DFT results

θ-TaN(0001), with a full layer of NH in the places of the next N, Ta atom (in Cl3H2NTa; bonded to N and 3 Cl, and to N of the surface) of the adsorbed product of the step N-TaCl4* + NH2 → N-TaCl3(NH2)* + Cl (earlier: TaCl5 binds at N-H and loses Cl as HCl), coverage 1.12 per nm²
functional: r2SCAN+rVV10
remark: an idealized termination; the product may have lower forms
bond distance R(Ta–N): 2.01 angstrom
distance from Ta to its nearest bonded Cl neighbour: 2.38 angstrom
d$_{max}$(Ta–Cl): 2.40 angstrom
d(Ta–N_surf): 1.89 angstrom
height along the surface normal, measured from the adsorbate-free slab's topmost heavy atom: 2.1 angstrom